{"compound": "cubic GaAs", "system": "N_As-Cu_Ga pair, lowest formation energy configuration for each q", "method": "DFT (r2SCAN)", "(-1/-2) CTL above the VBM [eV]": 0.39, "pressure coefficient of the energy separation from the VBM up to the (-1/-2) level [meV/GPa]": 5, "∂(E_CBM − ε(-1/-2))/∂P [meV/GPa]": 106}
{"compound": "AlSb", "space_group": "F-43m, cubic", "system": "Cd_Al substitutional defect at a 30° Shockley partial with Al core, Burgers vector 1/6⟨112⟩, line along ⟨110⟩, glide plane (111), core structure: glide set, with its core atoms paired along the line, one defect per 17.5 Å of line", "method": "DFT (r2SCAN)", "remark": "this method missed its lab check in Si; includes the potential of a charged line, which depends on the cell", "defect–dislocation interaction energy, attraction counted as positive, Fermi energy 0.14 eV above the valence band edge [eV]": 0.96, "defect–dislocation interaction energy, attraction counted as positive, Fermi energy 1 eV above the valence band edge [eV]": 0.11}
{"compound": "clean MgO(100)", "system": "etch step SOCl2(g) → Cl (on 1 Mg) + SOCl (on 2 Mg and 1 O), with the surface's Mg-O parted (SOCl2 breaking its S-Cl bond), 1.41 nm² slab model", "method": "HSE06-D3(BJ)//r2SCAN+rVV10", "remark": "not checked against measurements; a lower path may exist", "intrinsic activation barrier (referenced to the adsorbed reactants) [eV]": 0.75, "transition-state energy relative to the separated reactants [eV]": -0.15, "backward activation energy Ea,b [eV]": 1.59, "effective barrier (largest energy rise from an earlier to a later state along the pathway) [eV]": 0.75}
{"compound": "a-In–Ga–Zn–O with cation ratio In:Ga:Zn = 1:1:2", "system": "Zn atom (neighbours O at 1.91, 1.92 and 1.99 Å; nearest metal Zn at 2.74 Å; 2.15 Å from the defect) with the most spin in its sphere at an O vacancy with one H 4.3 Å away (charge 0; as H on metal; the missing O was bonded to 2 In and 2 Zn; the metals nearest to the vacant site are Zn at 1.9 Å, In at 2.1 Å, Zn at 2.2 Å, Zn at 2.6 Å and Zn at 3.2 Å)", "method": "HSE06 on r2SCAN geometries", "remark": "a learned potential made the glass; it may ionize in a larger cell; this form is never the stable one in HSE06", "s-orbital spin population in the atom's PAW sphere [electrons]": 0.041, "α minus β p-electron population in the atom's PAW sphere [electrons]": 0.037, "local d spin magnetization in the PAW sphere [electrons]": 0.004}